Computed values

An O vacancy (charge 0; 1.9 Å into the amorphous Al2O3 from the interface; nearest its centre are Ga at 1.8 Å, Al at 2.0 Å and Al at 2.3 Å) in a stack of amorphous Al2O3 film on amorphous InGa3Zn2O8 was studied in PBEsol on HSE06 geometries (remark: atoms' shifts narrowly missed their lab check; one small model of the interface), where its initial-state Al 2p binding-energy shift caused by the defect (one atom 2.8 Å from the defect's centre) equals 0.29 eV, its initial-state O 1s binding-energy shift caused by the defect (mean over 2 atoms 2.8 Å from the defect's centre) equals 0.54 eV, its initial-state O 1s binding-energy shift caused by the defect (mean over 2 atoms 2.9 Å from the defect's centre) equals 0.42 eV, its initial-state Al 2p binding-energy shift caused by the defect (one atom 3.0 Å from the defect's centre) equals 0.21 eV, its initial-state O 1s binding-energy shift caused by the defect (one atom 3.0 Å from the defect's centre) equals 0.32 eV and its initial-state O 1s binding-energy shift caused by the defect (one atom 3.1 Å from the defect's centre) equals 0.07 eV.